Computed values

barium tantalum oxide (BaTaO<sub>3</sub>) in Pm-3m was studied in anisotropic Eliashberg theory in PBEsol, where its anisotropic Eliashberg T<sub>c</sub> equals 0.0 K.
Ge1 Hf1 Se1 in P4/nmm was studied in anisotropic Eliashberg theory in PBEsol, where its anisotropic Eliashberg T<sub>c</sub> equals 0.0 K.
Within anisotropic Eliashberg theory in PBEsol, Ra<sub>3</sub>Pd<sub>2</sub>PtHg<sub>3</sub> intermetallic in P-62m is found to have an anisotropic Eliashberg T<sub>c</sub> of 0.0 K.
Within anisotropic Eliashberg theory in PBEsol, thorium iridium phosphide (ThIr<sub>3</sub>P) in I4mm is found to have an anisotropic Eliashberg T<sub>c</sub> of 0.6 K.
Os<sub>2</sub>Pd<sub>2</sub>Be<sub>3</sub> intermetallic in I4/mmm was studied in anisotropic Eliashberg theory in PBEsol, where its anisotropic Eliashberg T<sub>c</sub> equals 0.2 K.
Within anisotropic Eliashberg theory in PBEsol, Li4GeSi in R3m is found to have an anisotropic Eliashberg T<sub>c</sub> of 0.0 K.
Within anisotropic Eliashberg theory in PBEsol, PdAg<sub>3</sub> intermetallic in I4/mmm is found to have an anisotropic Eliashberg T<sub>c</sub> of 0.0 K.
Within anisotropic Eliashberg theory in PBEsol, Br1 Sb2 Si1 Y4 in I4/mmm is found to have an anisotropic Eliashberg T<sub>c</sub> of 0.0 K.
Within anisotropic Eliashberg theory in PBEsol, Lu3ScPb2Te2 in P3m1 is found to have an anisotropic Eliashberg T<sub>c</sub> of 0.0 K.
lithium copper arsenide (LiCuAs) in F-43m was studied in anisotropic Eliashberg theory in PBEsol, where its anisotropic Eliashberg T<sub>c</sub> equals 0.3 K.
Within anisotropic Eliashberg theory in PBEsol, Ac<sub>2</sub>Cu intermetallic in I4/mmm is found to have an anisotropic Eliashberg T<sub>c</sub> of 4.7 K.
θ-CuGa<sub>2</sub> was studied in anisotropic Eliashberg theory in PBEsol, where its anisotropic Eliashberg T<sub>c</sub> equals 0.1 K.
Within anisotropic Eliashberg theory in PBEsol, CaLa<sub>5</sub>In<sub>2</sub> intermetallic in I4/mmm is found to have an anisotropic Eliashberg T<sub>c</sub> of 6.1 K.
ZrBi<sub>2</sub> intermetallic in I4/mcm was studied in anisotropic Eliashberg theory in PBEsol, where its anisotropic Eliashberg T<sub>c</sub> equals 0.0 K.
Within anisotropic Eliashberg theory in PBEsol, Na<sub>2</sub>HgPb intermetallic in F-43m is found to have an anisotropic Eliashberg T<sub>c</sub> of 0.0 K.
Sc<sub>2</sub>TcAl intermetallic in Fm-3m was studied in anisotropic Eliashberg theory in PBEsol, where its anisotropic Eliashberg T<sub>c</sub> equals 0.0 K.